{"compound": "Σ5 (310) coincidence site lattice (CSL) boundary in Cu", "method": "r²SCAN", "GB energy [J/m^2]": 0.969, "grain boundary expansion [angstrom]": 0.283, "specific resistance AR [fΩ m²]": 0.151}
{"compound": "a Σ5(210) grain boundary in Mo", "method": "r2SCAN (on a learned potential's structure, mesh ang: 45)", "GB energy [J/m^2]": 2.247}